Calculated properties

| formula | symmetry | functional | mean free path of electrons at 300 K in r2SCAN [nm] |
|---|---|---|---|
| BaPtC3 | P6/mmm | phonons alone in r2SCAN, at 300 K | 36.0 |